Task: estimate the rev-vdW-DF2 result for NiCl adsorbed on Ni-terminated δ-Ni2Si(100) (axes b < a < c) precovered with 5.7 I per nm² (1.05 nm² cell) (remark: this method missed its lab check on clean surfaces).
Answer: formation energy relative to Ni(s), HCl(g) and H2(g) -1.53 eV and change in adsorbate binding energy from the clean surface (positive = weakened, negative = strengthened) -0.18 eV

Q: What does r2SCAN+rVV10//rev-vdW-DF2 give for C2 on Al-terminated D0₂₃-ZrAl3(110) (remark: the same calculation in rev-vdW-DF2 missed its lab check)?
A: The reaction energy of formation from gaseous CH4 and gaseous H2 is 4.14 eV.

Q: What does r2SCAN+rVV10//rev-vdW-DF2 give for Ni(CH3CH(CH2)NC(CH3)NCH(CH3)CH3)(iPr-amd) adsorbed on Ni/Si-terminated NiSi(010) (axes b < a < c) (iPr-amd: N,N'-diisopropylacetamidinate) (remark: the same calculation in rev-vdW-DF2 missed its lab check; the surface itself rearranges; some starts fell apart, so it may be short-lived)?
A: The formation energy (reference phases: Ni(s), CH4(g), NH3(g), H2(g)) is 11.59 eV.

Q: What does optB88-vdW//rev-vdW-DF2 give for atomic hydrogen on the cobalt/silicon-terminated CoSi(100) surface precovered with phosphorus at 5.1 atoms/nm² (slab area 1.56 × 10⁻¹⁴ cm² per cell) (remark: the same calculation in rev-vdW-DF2 missed its lab check on clean surfaces)?
A: The formation energy referenced to gas-phase H2 is -0.15 eV.

Task: estimate the DFT-r2SCAN result for substitutional Zn on an Al site near the amorphous Al2O3/amorphous In3GaZn2O8 interface (0.3 Å into the amorphous In3GaZn2O8 from interface 1, at a site bonded to 5 O, Fermi level at the VBM of amorphous In3GaZn2O8, against hcp Zn and fcc Al) (remark: one site in one model; not checked against measurements).
Answer: ΔE_f, charge state 0 5.74 eV and ΔE_f, charge state -1 5.99 eV

Q: What does DFT-HSE06 give for an N vacancy near the interface of HfO2 on GaN(0001) (4.1 Å into the GaN from interface 1, the Ga face, (0001), of GaN against HfO2, at a site bonded to 4 Ga, Fermi level at the VBM of GaN, against N2 molecules) (remark: one site in one model; not checked against measurements)?
A: The ΔE_f, charge state +3 is -0.05 eV, the ΔE_f, charge state +2 is 0.58 eV, the ΔE_f, charge state +1 is 1.07 eV, the ΔE_f, charge state 0 is 4.10 eV and the ΔE_f, charge state -1 is 7.13 eV.

Task: estimate the HISS result for a germanium vacancy (V_Ge) near the interface of SiO2 with (110)-oriented Si0.75Ge0.25 biaxially strained to match silicon (6.8 Å into the Si0.75Ge0.25 from interface 1, site bonded to 1 Ge and 3 Si, Fermi level set to the Si0.75Ge0.25 valence-band maximum, relative to Ge) (remark: one site in one model; not checked against measurements).
Answer: ΔE_f, charge state -2 5.80 eV

Q: What does DFT-r2SCAN give for a vacant Al site close to the coherent, pseudomorphic Al0.25Ga0.75N/GaN(0001) interface (6.1 Å into the Al0.25Ga0.75N from interface 2, the N face, (000-1), of GaN against Al0.25Ga0.75N, at a site bonded to 4 N, Fermi level at the VBM of GaN, against fcc Al) (remark: one site in one model; the defect moves or rebonds away from this site; not checked against measurements)?
A: The ΔE_f, charge state +4 is 9.63 eV, the ΔE_f, charge state +3 is 9.10 eV and the ΔE_f, charge state +2 is 9.46 eV.

Task: estimate the RPBE//rev-vdW-DF2 result for acac adsorbed on Al/Cu-terminated θ-CuAl2(101) (acac: acetylacetonate) (remark: the same calculation in rev-vdW-DF2 missed its lab check).
Answer: ΔE_form with CH4, H2O and H2 gases as the energy reference 5.17 eV

Task: estimate the DFT-r2SCAN result for interstitial F in amorphous In-Ga-Zn oxide (In:Ga:Zn = 1:4:1) (at a site where it rests at charge -1 as a fluoride ion, with F bonded to Ga at 1.88 Å, In at 2.18 Å, Fermi level at the conduction band minimum, against ½F2) (remark: a learned potential made the glass; not checked against measurements; one site in one model).
Answer: ΔE_f (charge -1) -3.85 eV

Task: estimate the r2SCAN+rVV10//rev-vdW-DF2 result for CH2OH* on F-precovered Ir(211), 12.8 F nm⁻² (slab area 1.09 × 10⁻¹⁴ cm² per cell) (remark: the same calculation in rev-vdW-DF2 missed its lab check on clean surfaces).
Answer: ΔE_form with CH4, H2O and H2 gases as the energy reference 0.30 eV

Q: What does optB88-vdW//rev-vdW-DF2 give for Co(acac) adsorbed on Co/Si-terminated CoSi2(110) (acac: acetylacetonate) (remark: the same calculation in rev-vdW-DF2 missed its lab check)?
A: The formation energy (reference phases: Co(s), CH4(g), H2O(g), H2(g)) is 3.05 eV.

Q: What does HISS give for an O vacancy near the interface of amorphous La2O3 on amorphous HfO2 (3.2 Å into the amorphous HfO2 from interface 1, at a site bonded to 4 Hf, Fermi level at the VBM of amorphous La2O3, against O2 molecules) (remark: one site in one model; not checked against measurements)?
A: The ΔE_f, charge state +1 is 2.58 eV and the ΔE_f, charge state 0 is 6.46 eV.

Q: What does rev-vdW-DF2 give for Hf(CH3)Cp2 adsorbed on Hf/N-terminated HfN(100) (remark: this method missed its lab check)?
A: The formation energy relative to Hf(s), CH4(g) and H2(g) is 9.11 eV.

Q: What does optB88-vdW//rev-vdW-DF2 give for SiH3 on N(CH3)2-precovered Mo(321) (3.6 N(CH3)2/nm²) (slab area 1.11 × 10⁻¹⁴ cm² per cell) (remark: the same calculation in rev-vdW-DF2 missed its lab check on clean surfaces; an adsorbed state may be short-lived)?
A: The reaction energy of formation from gaseous SiH4 and gaseous H2 is -1.41 eV and the change in adsorbate binding energy from the clean surface (positive = weakened, negative = strengthened) is 0.84 eV.

Task: estimate the rev-vdW-DF2 result for the CHCHCH adsorbate on a Si/Ti-terminated (131) slab of C54-type TiSi2 (bulk axes a < b < c) (remark: this method missed its lab check).
Answer: reaction energy of formation from gaseous CH4 and gaseous H2 2.37 eV